{"compound": "monoclinic W2As3 (tungsten arsenide)", "space_group": "C2/m, #12", "system": "structure optimized with r2SCAN, axes chosen so that a > c > b", "method": "r²SCAN", "resistivity-mean free path product ρλ in the constant-λ approximation (from the orientationally averaged conductivity) [×10⁻¹⁶ Ω m²]": 29.8}
{"compound": "tetragonal LaMgSi2 (lanthanum magnesium silicide)", "space_group": "I41/amd, #141", "system": "structure optimized with r2SCAN", "method": "PBEsol", "resistivity–mean free path product for transport along a, constant-λ approximation [×10⁻¹⁶ Ω m²]": 27.1, "(ρ₀λ)_c, constant mean free path [×10⁻¹⁶ Ω m²]": 53.6, "resistivity-mean free path product ρλ in the constant-λ approximation (from the orientationally averaged conductivity) [×10⁻¹⁶ Ω m²]": 32.5}
{"compound": "L12 LaPd3", "system": "structure optimized with r2SCAN", "method": "HSE06", "ρ₀λ product (constant mean free path approximation) [×10⁻¹⁶ Ω m²]": 19.0}
{"compound": "orthorhombic Ba7Al4Ge9 (barium aluminum germanide)", "space_group": "Fmm2, #42", "system": "r2SCAN-relaxed structure, c < a < b", "method": "LAK", "resistivity–mean free path product for transport along a, constant-λ approximation [×10⁻¹⁶ Ω m²]": 126, "ρ₀λ product along b (constant mean free path approximation) [×10⁻¹⁶ Ω m²]": 98.5, "(ρ₀λ)_c, constant mean free path [×10⁻¹⁶ Ω m²]": 35.3, "resistivity-mean free path product ρλ in the constant-λ approximation (from the orientationally averaged conductivity) [×10⁻¹⁶ Ω m²]": 64.6}